DFT results

Formula  Case  Functional  Remark  Result
pristine In0.5Ga0.5As(110)  C atom (bonded to O and 2 C; one of 2 alike) of intact adsorbed acetylacetone (enol), areal coverage of 0.69 per square nanometer  r²SCAN+rVV10  the alloy is an ordered stand-in  bond length C-O 1.32 Å; shortest bond length C-C 1.38 Å; longest bond length C-C 1.48 Å; height above the adsorbate-free surface's top heavy atom 2.5 Å
fluorinated bixbyite Y2O3(111) surface (3.1 bridging F/nm²)  C atom (in C5HF6O2; bonded to O and 2 C; one of 2 alike) of reacted hexafluoroacetylacetone (enol) (split into C5HF6O2 (on Y) and H (on O)), areal coverage of 0.52 per square nanometer  r²SCAN+rVV10  other products may be lower  bond length C-O 1.27 Å; shortest bond length C-C 1.39 Å; longest bond length C-C 1.53 Å; height above the adsorbate-free surface's top heavy atom 1.4 Å
bare Pd(111) surface  C atom (in C5O5W; bonded to O and W, and to Pd of the surface; one of 3 alike) of reacted W(CO)6 (split into C5O5W (on Pd) and CO (on Pd)), areal coverage of 0.95 per square nanometer  r²SCAN+rVV10  other products may be lower  bond length C-O 1.16 Å; bond length C-W 2.10 Å; bond length C-Pd (to the surface) 2.14 Å; height above the adsorbate-free surface's top heavy atom 2.4 Å
pristine AlN(10-10)  C atom (in C6O5W; bonded to O and W, and to N of the surface) of reacted W(CO)6 (split into C6O5W (on Al and N) and O (on Al)), areal coverage of 1.08 per square nanometer  r²SCAN+rVV10  other products may be lower  bond length C-O 1.28 Å; bond length C-W 2.23 Å; bond length C-N (to the surface) 1.40 Å; height above the adsorbate-free surface's top heavy atom 1.3 Å
fluorinated bixbyite In2O3(111) surface (3.4 bridging F/nm²)  C atom (in C5HF6O2; bonded to O and 2 C; one of 2 alike) of reacted hexafluoroacetylacetone (enol) (split into C5HF6O2 (on In) and H (on O)), areal coverage of 0.56 per square nanometer  r²SCAN+rVV10  other products may be lower  bond length C-O 1.26 Å; shortest bond length C-C 1.39 Å; longest bond length C-C 1.53 Å; height above the adsorbate-free surface's top heavy atom 1.2 Å
bare hexagonal La2O3(0001)  C atom (bonded to O and 2 C) of intact adsorbed hexafluoroacetylacetone (enol), coverage 0.83 per nm²  r²SCAN+rVV10  -  bond length C-O 1.29 Å; shortest bond length C-C 1.36 Å; longest bond length C-C 1.53 Å; height above the adsorbate-free surface's top heavy atom 2.1 Å
(2×2) phase of fcc-site O on Ir(111) at 1/4 ML coverage  C atom (bonded to O and Co, and to Ir of the surface; one of 2 alike) of intact adsorbed CoCp(CO)2, areal coverage of 0.98 per square nanometer  r²SCAN+rVV10  at best metastable, as a reacted form is lower; a bond of the surface opens  bond length C-O 1.18 Å; bond length C-Co 1.94 Å; bond length C-Ir (to the surface) 1.95 Å; height above the adsorbate-free surface's top heavy atom 0.8 Å
bare θ-TaN(0001), ending in Ta  C atom (in C2H3O; bonded to O and C, and to 3 Ta of the surface) of reacted acetic acid (split into C2H3O (on Ta), O (on Ta) and H (on Ta)), areal coverage of 1.12 per square nanometer  r²SCAN+rVV10  the surface is metastable, as it has a lower form; other products may be lower  bond length C-O 1.44 Å; bond length C-C 1.50 Å; shortest bond length C-Ta (to the surface) 2.25 Å; longest bond length C-Ta (to the surface) 2.36 Å; height above the adsorbate-free surface's top heavy atom 1.5 Å